tetragonal Hf₅NbSi₄ (space group P4/m) | r2SCAN | rigidity modulus: 110 GPa | Young's modulus E: 269 GPa | negative ratio of transverse to axial strain: 0.22 | density: 10.4 g/cm^3 | B: 157 GPa | elastic anisotropy index Aᵁ: 0.25
CsRbMoO4 (space group P21/m) | r2SCAN | hole effective mass along [100]: 5.1 mₑ | mh* along b: 7.1 mₑ
hexagonal BaLaZn₄ (space group P6/mmm) | r2SCAN | average Ba Bader charge: 1.22 e | average La Bader charge: 1.28 e | average Zn Bader charge: -0.62 e
monoclinic PtIrSe₄ (space group P2/m) | r2SCAN+rVV10 | bulk elastic modulus: 70 GPa